DFT results

crystal & symmetry & system & functional & remark & result \\
\hline
hexagonal indium(II) sulfide & #187 & two-dimensional crystal, 3-layer & DFT-LDA & - & cleaving energy 0.18 J/m^2 \\
monoclinic ordered Mg$_{0.5}$Cd$_{0.5}$Cl$_{2}$ & #12 & 2D sheet, 1-layer & optB86b-vdW & - & electron affinity χ 3.85 eV \\
AuIn2Sn2 & C2/m & (001) surface, 6.4 Å film & GGA-PBE & - & D(E) averaged from about 0.2 eV below to about 0.2 eV above E$_{F}$ 0.443 states/eV per atom \\
trigonal Zn$_{2}$HgCdS$_{4}$ & #156 & Mn-on-Zn substitution (site 2 of 2), sublattice concentration 1/8 & HSEsol & - & calculated largest gap near E$_{F}$ 1.670 eV; calculated HOMO-LUMO gap 1.670 eV; M$_{tot}$ per cell 5 μB; maximum local spin moment 4.290 μB \\
(100) orthorhombic Al$_{2}$CuAg surface & #44 & d$_{slab}$ = 8.7 Å & EAM (force field) & - & surface energy σ 1.28 J/m^2 \\
Hf4C3N & Cmmm & B substituting for N, 1 in 4 & PET-OMat-S (machine-learned potential) & - & substitutional energy 3.09 eV \\
tetragonal Al$_{2}$NiRu & #123 & - & AM05 & doubtful: it includes the strain energy of another functional's geometry & formation energy per atom -0.68 eV/atom \\
rhombohedral BiSbSe$_{2}$Te & #166 & two-dimensional crystal, 2-layer & TPSS & - & electron affinity χ 4.70 eV \\
WVO4 & Cmmm & (010) surface, 6.9 Å film & GGA-PBE & - & magnetic moment per atom 0.37 μB/atom \\
trigonal Al$_{3}$P$_{2}$As & #156 & Te-on-As substitution, sublattice concentration 1/4 & GGA-PBEsol & doubtful & M$_{tot}$ per cell 0.003 μB; maximum local spin moment 0.000 μB \\
Ga4Al2N5P & P3m1 & Zn substituting for Al (next to 4 N), 1 in 8 & GGA-PBE & doubtful: it includes the strain energy of another functional's geometry & substitutional energy 1.81 eV \\
rhombohedral ordered Mg$_{0.5}$Zn$_{0.5}$Sn$_{0.5}$Ge$_{0.5}$O$_{3}$ & #146 & substitutional Cd on the Zn site ($\mathrm{Cd_{Zn}}$), 1/4 substitution & AM05 & doubtful: it includes the strain energy of another functional's geometry & substitutional energy 0.86 eV \\
(010) monoclinic Ni$_{2}$GeSi surface & #11 & d$_{slab}$ = 6.7 Å & PW91 & - & D(E) averaged from about 0.2 eV below to about 0.2 eV above E$_{F}$ 0.393 states/eV per atom \\
monoclinic Rb$_{3}$Ge$_{3}$BrCl$_{2}$I$_{6}$ & #8 & - & GGA-PBEsol & - & average Br nearest-neighbor distance 2.544 Å; average Cl nearest-neighbor distance 2.350 Å \\
(110) tetragonal FeMn surface & #123 & d$_{slab}$ = 8.6 Å & DFT-LDA & doubtful & D(E) averaged from about 0.2 eV below to about 0.2 eV above E$_{F}$ 1.734 states/eV per atom \\
(100) orthorhombic TiHfN surface & #31 & d$_{slab}$ = 6.2 Å & GGA-PBEsol & - & average nearest-neighbor distance 2.023 Å; vertical distance between the film's topmost and bottommost nuclei 4.573 Å; shortest interatomic distance 1.899 Å \\
(110) cubic MnKCsH$_{6}$ surface & #216 & d$_{slab}$ = 9.0 Å & GGA-PBEsol & - & electron affinity χ 3.27 eV \\
trigonal MgAgY & #157 & neutral vacancy on the Y sublattice, 27 atoms/cell & r²SCAN & - & average outward movement of the atoms coordinating the defect site -0.095 Å; largest atomic shift in the host crystal 1.194 Å \\
tetragonal NiPtGeSi & #99 & - & GGA-PBE & without LO-TO splitting & maximum zone-center phonon frequency (no LO-TO splitting) 285 1/cm \\
(11-20) trigonal AlGaN$_{2}$ surface & #156 & d$_{slab}$ = 4.8 Å & GGA-PBEsol & - & electron affinity χ 3.97 eV \\
(100) orthorhombic Pd$_{2}$GeSi surface & #51 & d$_{slab}$ = 7.3 Å & GGA-PBEsol & - & D(E) averaged from about 0.2 eV below to about 0.2 eV above E$_{F}$ 0.364 states/eV per atom \\
monoclinic Al$_{3}$Ga$_{2}$P$_{2}$As$_{3}$ & #8 & S-on-P substitution (next to 3 Al and 1 Ga), 25% S doping & GGA-PBE & - & lattice parameter along the a axis 20.91 Å; unit-cell parameter b 3.976 Å; length of lattice vector c 5.648 Å; avg. dopant–NN distance (4 neighbors) 2.477 Å; change in average atomic volume 0.752 % \\
TaNb3AsP3 & Cm & (010) surface, 8.4 Å film & r²SCAN & - & work function Φ 4.71 eV \\
orthorhombic MoWSe$_{4}$ & #51 & two-dimensional crystal, 4-layer & PBE+D3(BJ) & - & electron effective mass 0.73 m₀ \\